r2SCAN meta-GGA predicts that Ba$_4$Sb$_2$O$_9$ [P6$_3$/m] has a magnetic moment per atom of 0.00 μB per atom.
r2SCAN meta-GGA predicts that Pt2Mo-type VNi$_2$ has a magnetic moment per atom of 0.00 μB per atom.
r2SCAN+rVV10 gives HfSnS$_4$ [P2/m] a D$_{calc}$ of 5.14 g/cc and an E$_{coh}$ of 4.85 eV per atom.
the study of adsorption in HSE06+D4 (starting from r2SCAN's structures) predicts that the Ti$_4$Ta$_3$Hg$_2$B$_{12}$ (0001) surface [R$\bar{3}$m] has an adsorption energy of oxygen from HSE06 with the D4 dispersion correction of 2.42 eV.
r2SCAN meta-GGA predicts that Cs$_3$GdSc$_2$O$_6$ [C2/m] (remark: the magnetic order is undecided) has a magnetic moment per atom of 0.58 μB per atom.
r2SCAN meta-GGA gives perovskite-type YRh$_3$B [Pm$\bar{3}$m] a D$_{calc}$ of 9.32 g/cc, an E$_{compound}$ − E$_{competing}$ phases of -52 meV per atom, an E$_{coh}$ of 6.15 eV per atom and a total density of states (TDOS) at E$_F$ of 0.60 per eV per atom.
HSE06 hybrid DFT gives KSr4Hf3Ti2ON9 [P4/nmm] a theoretical minimum direct energy gap of 2.08 eV.
r2SCAN meta-GGA gives BaTmCuS$_3$ [Cmcm] a D$_{calc}$ of 5.71 g/cc and an E$_{compound}$ − E$_{competing}$ phases of -72 meV per atom.
r2SCAN meta-GGA gives Mn$_2$WSi [Fm$\bar{3}$m] a theoretical band gap of 0.00 eV.
r2SCAN meta-GGA gives NaTi$_2$O$_3$ [P$\bar{3}$m1] a shear modulus G of 86 GPa and a Young's modulus of elasticity of 214 GPa.
HSE06+D3 gives W$_3$O$_7$(PO$_4$)F [P1] a cell volume per atom of 13.6 Å3/atom.
r2SCAN meta-GGA gives La$_6$Ti$_4$TcSb$_6$SiO$_{36}$ [P3] a shear modulus G of 57 GPa and a Young's modulus of elasticity of 152 GPa.